Computed values

In2GaN3 (space group P-3m1), +3% biaxial strain in the (0001) plane | DFT (PBEsol) | elastic stiffness coefficient c11: 199.5 GPa | elastic stiffness coefficient c12: 164.9 GPa | elastic stiffness coefficient c13: 76.34 GPa | elastic stiffness coefficient c33: 330.2 GPa | elastic stiffness coefficient c44: 91.53 GPa | average in-plane normal stress (+ tensile, − compressive): 11.33 GPa